{"compound": "TiGe2O6 (001) surface", "space_group": "C2", "system": "5.8 Å film", "method": "DFT-HSE06", "electron affinity [eV]": 4.1}
{"compound": "AgInI4", "space_group": "P2/m", "system": "2D form, 1 layer", "method": "DFT-PBE", "electron affinity [eV]": 4.8}
{"compound": "CdHgZnTe3", "space_group": "Cm", "system": "(010) surface, 6.9 Å film", "method": "HSE06@PBE", "electron affinity [eV]": 3.7}
{"compound": "MoO2", "space_group": "Fd-3m", "system": "(001) surface, 8.1 Å film", "method": "DFT-r2SCAN", "electron affinity [eV]": 4.1}
{"compound": "alpha-germanium telluride (11-20) surface", "space_group": "R3m", "system": "12.5 Å film", "method": "SCAN", "electron affinity [eV]": 4.2, "lab value": "GeTe (R3m): electron affinity 4.2 eV (2e+20 carriers per cm³, from Al-Al2O3-GeTe junction, tunnelling)"}
{"compound": "arsenic triselenide", "system": "2D form", "method": "PW91", "electron affinity [eV]": 4.3}
{"compound": "MgCdZn3Se5", "space_group": "Imm2", "system": "(100) surface, 6.1 Å film", "method": "HSEsol", "electron affinity [eV]": 3.6}
{"compound": "FeNiB2", "space_group": "P21/m", "system": "(010) surface, 7.5 Å film", "method": "DFT-PBE", "remark": "doubtful", "electron affinity [eV]": 5.0}